First-principles data

PBE gives SnGe2SiO8 in Pmmm, No. 47 a calculated Eg of 1.36 eV. PET-OMat-S (machine-learned potential) predicts that AgLiB2Si2 in P-3m1, No. 164 has an atomic volume of 13.7 Å³/atom. PBE predicts that Al6NiEr3 in Cmcm, No. 63 has an atomic volume of 20.0 Å³/atom. TPSS gives WC in P63mc, No. 186 (biaxially strained by -1% in the (0001) plane) a calculated Eg of 0.00 eV. In the lab, unstrained WC (P-6m2) shows a band gap of 0 eV (a metal, no gap).